Computed values

Calculations on rhombohedral Ta-Mo compound Ta2Mo3(0001) (#166) (film thickness 4.6 Å) with DFT (r2SCAN) yield a work function Φ of 3.6 eV.
With SevenNet-l3i5 (machine-learned potential), we obtain for a Cu dopant on a Ni site in trigonal potassium palladium nickel hydride K2PdNiH6 (#164) (1/6 substitution) an energy of substitution of 0.4 eV.